monoclinic HfO₂ in No. 14, hafnium-site vacancy (VHf), net spin 0 μB at charge -2 and 1 μB at charge -3, in a metastable form at charge -3
functional: DFT-HSE06
remark: one charge is never the lowest (negative U)
mass-weighted displacement ΔQ between the charge states (-2/-3): 7.52 amu^½ Å
largest displacement of an atom between the charge states (-2/-3): 1.10 Å